DFT results

| Crystal | Space group | Method | Result |
|---|---|---|---|
| Ti5Si4 | Pnma, No. 62 | r2SCAN | dν/dP of the highest-wavenumber mode 4.6 cm-1/GPa; Grüneisen parameter of the highest-frequency mode 1.39; min. Grüneisen γ (modes ≥ 50 cm-1) 0.9; K 150 GPa |
| NiMn2O6 | P-31m, No. 162 | r2SCAN+U | phonon band center 387 cm^-1; Debye temperature Θ_D based on the mean phonon frequency ⟨ω⟩ 743 K; largest phonon band gap 65 cm^-1; zero-point vibrational energy 72.1 meV atom⁻¹; c_V(298 K) 0.627 kJ/(kg K) |